Calculated properties

Calculations on ScSbTe3 (space group Fddd) with r2SCAN+rVV10 yield a density ρ of 5.56 g cm⁻³ and a cohesive energy of 3.67 eV/atom.
With r2SCAN with the coupling to phonons, we obtain for Ti4N3 (space group C2/m, monoclinic) a linear specific heat coefficient γel (r2SCAN, incl. any SOC correction) of 11.53 mJ/(mol K²).
With Boltzmann equation in PET-MAD, on a structure that the potential relaxed and DFT didn't, we obtain for Mg2Zr7O16 (space group P-1, triclinic) (temperature: 300) a fractional contribution of the wave-like channel to κph at room temperature from the BTE using a machine-learning potential (MLP) of 47.52 %, a four-phonon scattering fraction for heat-carrying phonons at room temperature (BTE, MLIP) of 5.8 %, a thermal-conductivity-weighted median phonon mean free path at room temperature from the BTE with a machine-learning interatomic potential of 8.7 nm, a κL along a at room temperature (MLIP, BTE) of 2.06 W/m·K, a lattice thermal conductivity along the b axis at room temperature from the Boltzmann transport equation with a machine-learning potential of 2.20 W/m·K and a MLIP-based BTE lattice thermal conductivity along c at room temperature of 2.29 W/m·K.
Calculations on WPd2 (space group Immm) with DFT-r2SCAN yield a density ρ of 14.81 g cm⁻³, a cohesive energy of 5.43 eV/atom and a DOS at the Fermi level of 0.55 per eV per atom.
With Boltzmann equation in r2SCAN+U, we obtain for AlWOF5 (space group I4/m) (temperature: 300) (remark: without scattering by spins) an average lattice thermal conductivity at room temperature from the Boltzmann transport equation with r2SCAN+U of 8.35 W/m·K, a smallest principal value of the r2SCAN+U lattice thermal conductivity tensor at room temperature of 7.72 W/m·K and a ratio of the largest to the smallest principal lattice thermal conductivity at room temperature in r2SCAN with a Hubbard U correction of 1.2.
Calculations on α-Na2MoO4 with DD-r2SCANH with spin-orbit coupling yield a theoretical energy gap of 8.01 eV. When it is measured, the optical gap is 4.57 eV (absorption edge from [F(R)hv]^2 plot, UV-Vis diffuse reflectance).
Calculations on Ti4TaN3 (space group R-3m, rhombohedral) with DFT-r2SCAN yield a volume of 11.6 A^3/atom.
Calculations on Na3W2O7 (space group Cmc2_1, orthorhombic) with DFT-PBEsol yield a shear modulus of 61 GPa and an E of 153 GPa.
With DFT-r2SCAN, we obtain for AuGaO2 (space group R-3m) (temperature: 300) a lattice thermal conductivity along the most conductive direction at room temperature (BTE, r2SCAN) of 27.69 W/m·K, an average lattice thermal conductivity κL at room temperature without isotope scattering (Boltzmann transport equation, r2SCAN) of 22.73 W/m·K, a Γ_4ph/Γ_total of heat-carrying phonons at room temperature (r2SCAN, BTE) of 14.0 %, a phonon mean free path at 50% cumulative lattice thermal conductivity at room temperature (BTE, r2SCAN) of 58.4 nm, an a-axis lattice thermal conductivity at room temperature (r2SCAN, phonon BTE) of 20.07 W/m·K and a component of the lattice thermal conductivity tensor along b at room temperature (DFT-r2SCAN, BTE) of 20.07 W/m·K.
Calculations on HfGeS4 (space group Pnma, orthorhombic) with HSEsol yield an E_form of -0.99 eV/atom.
With DFT-r2SCAN, we obtain for MnSn2 (space group I4/mcm) a density ρ of 7.68 g cm⁻³, a cohesive energy of 3.23 eV/atom and a DOS at the Fermi level of 0.36 per eV per atom.
With DFT-HSE06, we obtain for LaBiO4 (space group C2/c, monoclinic) a theoretical direct gap Eg^dir of 2.73 eV, a density ρ of 7.74 g cm⁻³ and an E_hull (compound itself excluded from the hull) of 36 meV atom⁻¹.